Simulation summary

DFT-r2SCAN run on oxygen interstitial defect in amorphous In-Ga-Zn oxide of metal composition In:Ga:Zn = 3:1:2, at a site where it rests at charge 0 as a peroxide ion, with O bonded to Ga at 1.86 Å, In at 2.27 Å, and O bonded to Zn at 2.02 Å, In at 2.32 Å, Fermi level at the conduction band minimum, against ½O2 (remark: a learned potential made the glass; not checked against measurements, and a related check on crystals missed; a single hole may be bound too weakly; one site in one model) finished: energy of formation for charge state -1 = 0.39 eV